Calculated properties

When H migration by the interstitial mechanism in V (Im-3m) (at the highest saddle for diffusion in three dimensions, H next to 5 V) is calculated with DFT (r2SCAN) (remark: run without spin, though r2SCAN would give the crystal moments), the ħω of H (softer of two modes perpendicular to the path, fixed host) is 143 meV and the ħω of H (stiffer of two modes perpendicular to the path, fixed host) is 252 meV.
We ran DFT (r2SCAN) on H interstitial migration in V2AlC (P63/mmc) (at the highest saddle for diffusion in three dimensions, H next to 1 C) and found that its ħω of H (softer of two modes perpendicular to the path, fixed host) is 244 meV and its ħω of H (stiffer of two modes perpendicular to the path, fixed host) is 288 meV.
When H trapped at a vacancy of N in WN (Pm-3m) (H next to 4 W) is calculated with DFT (r2SCAN), the H LVM energy (lowest of 3 modes, fixed host) is 102 meV, the energy quantum of the second-highest of the three localised hydrogen vibrations with the host held fixed is 111 meV and the highest H vibrational frequency ħω in the rigid-lattice approximation is 111 meV.
We ran DFT (r2SCAN) on H trapped at a vacancy of C in WC (P-6m2) (H next to 6 W and 8 C) and found that its H LVM energy (lowest of 3 modes, fixed host) is 57 meV, its energy quantum of the second-highest of the three localised hydrogen vibrations with the host held fixed is 81 meV and its highest H vibrational frequency ħω in the rigid-lattice approximation is 81 meV.